First-principles data

According to r²SCAN, Hf2Cd [I4/mmm] has a ρ_ph(300 K) along the best-conducting direction (r2SCAN) of 34.99 micro-ohm cm, a resistivity ratio of the least conductive to the most conductive direction at the r2SCAN level of 1.77, a ρ_ph(77 K) from Ziman's formula with r2SCAN of 8.23 micro-ohm cm, a phonon-limited (1/ρ)(dρ/dT) at T = 300 K from r2SCAN of 0.346 % per K, a r2SCAN Drude scattering time τ at 300 K of 7.1 fs and an intraband plasma energy at the r2SCAN level of 4.10 eV.
At the r²SCAN level, SrPtAl4Si2 [P4/mmm] shows a ρ_ph(300 K) along the best-conducting direction (r2SCAN) of 25.37 micro-ohm cm, a resistivity ratio of the least conductive to the most conductive direction at the r2SCAN level of 1.69, a ρ_ph(77 K) from Ziman's formula with r2SCAN of 3.56 micro-ohm cm, a phonon-limited (1/ρ)(dρ/dT) at T = 300 K from r2SCAN of 0.391 % per K, a r2SCAN Drude scattering time τ at 300 K of 15.3 fs and an intraband plasma energy at the r2SCAN level of 3.29 eV.
According to r²SCAN, dirhodium phosphide (Rh2P) [#225] has a ρ_ph(300 K) along the best-conducting direction (r2SCAN) of 3.93 micro-ohm cm, a resistivity ratio of the least conductive to the most conductive direction at the r2SCAN level of 1, a ρ_ph(77 K) from Ziman's formula with r2SCAN of 0.51 micro-ohm cm, a phonon-limited (1/ρ)(dρ/dT) at T = 300 K from r2SCAN of 0.38 % per K, a τ_Drude(300 K) of 26.5 fs and an intraband plasma energy at the r2SCAN level of 6.85 eV.
According to r²SCAN, Li3B2 [P63/mmc] has a ρ_ph(300 K) along the best-conducting direction (r2SCAN) of 9.01 micro-ohm cm, a resistivity ratio of the least conductive to the most conductive direction at the r2SCAN level of 4.78, a ρ_ph(77 K) from Ziman's formula with r2SCAN of 0.90 micro-ohm cm, a temperature coefficient of the phonon-limited resistivity at 300 K of 0.51 % per K, a r2SCAN Drude scattering time τ at 300 K of 16.4 fs and an intraband plasma energy at the r2SCAN level of 4.95 eV.
At the r²SCAN level, H1 Pd3 Y1 [#194] shows a ρ_ph(300 K) along the best-conducting direction (r2SCAN) of 4.36 micro-ohm cm, a resistivity ratio of the least conductive to the most conductive direction at the r2SCAN level of 4.71, a ρ_ph(77 K) from Ziman's formula with r2SCAN of 1.58 micro-ohm cm, a phonon-limited (1/ρ)(dρ/dT) at T = 300 K from r2SCAN of 0.372 % per K, a r2SCAN Drude scattering time τ at 300 K of 36.5 fs and an intraband plasma energy at the r2SCAN level of 3.82 eV.
At the r²SCAN level, Ti2CN [R-3m] shows a ρ_ph(300 K) along the best-conducting direction (r2SCAN) of 12.73 micro-ohm cm, a resistivity ratio of the least conductive to the most conductive direction at the r2SCAN level of 1.06, a resistivity due to phonon scattering at 77 K, calculated with Ziman's formula of 0.59 micro-ohm cm, a phonon-limited (1/ρ)(dρ/dT) at T = 300 K from r2SCAN of 0.50 % per K, a r2SCAN Drude scattering time τ at 300 K of 9.4 fs and an intraband plasma energy at the r2SCAN level of 6.33 eV.